At the GGA-PBEsol level, a neutral vacant selenium site in monoclinic ordered CdS$_{0.75}$Se$_{0.25}$ (Pm, monoclinic) (32 atoms per supercell) shows a calculated widest band gap in the vicinity of the Fermi level of 1.509 eV and a calculated occupied-unoccupied gap of 1.509 eV. According to HSE06, tetragonal Mg7 Pb1 S4 Se2 Te2 (I4mm, tetragonal) (remark: doubtful: it includes the strain energy of another functional's geometry) has an enthalpy of mixing ΔH$_{mix}$ from the P4mm end members Pb$_{4}$S$_{2}$SeTe and Mg$_{4}$S$_{2}$SeTe of 52.29 meV/atom. At the PET-OMat-S (machine-learned potential) level, rhombohedral Co3 Cu1 Ru1 (R3m, rhombohedral) shows a lowest zone-centre optic mode frequency (negative when imaginary) of 76.25 cm^-1. At the GGA-PBEsol level, tetragonal Cl4 Cs2 F2 Ge1 (I4/mmm, tetragonal) shows a volume per atom of 27.6 Å³/atom. At the optB88-vdW level, substitutional tantalum on the niobium site in trigonal Hf2 Nb1 S3 Te3 (P3m1, trigonal) (1 out of 4) (remark: doubtful: it includes the strain energy of another functional's geometry) shows a substitution energy of 0.20 eV. At the r²SCAN level, a neutral vacant chromium site in rhombohedral Cr3 Ga1 Hf1 Se8 (R3m, rhombohedral) (26 atoms per supercell, pure elements as reference) shows a formation energy of 4.07 eV. According to HISS, the (10$\bar{1}$0) surface plane of hexagonal Bi1 Ca1 Cu1 (P$\bar{6}$2m, hexagonal) (t$_{film}$ = 12.4 Å) (remark: doubtful: it includes the strain energy of another functional's geometry) has a surface energy of 0.71 J m-2. According to GGA-PBEsol, the (11$\bar{2}$0) surface plane of hexagonal ordered LaAs$_{0.5}$Sb$_{0.5}$ (P6$_{3}$/mmc, hexagonal) (t$_{film}$ = 8.8 Å) has a valence band maximum below the vacuum level of 3.28 eV. At the GGA-PBEsol level, tetragonal Au8 Nb1 Ti1 (P4/m, tetragonal) shows a net magnetic moment μ of 0.05 μB per atom. According to r²SCAN, the (100) surface plane of tetragonal As4 Ga1 In4 N1 (I$\bar{4}$, tetragonal) (t$_{film}$ = 18.2 Å) has a CBM depth below vacuum of 4.41 eV. According to r²SCAN+D3(BJ), UO2F2 (R-3m) has a hole effective mass (harmonic mean over directions) of 4.095 m_e. At the HSE06 level, a (11$\bar{2}$0)-oriented slab of Be1 P2 Rb4 (slab thickness of about 9 Å, indexed in the ordered cell, Be atoms nearest the surface replaced with Cd) shows a CBM depth below vacuum of 2.07 eV.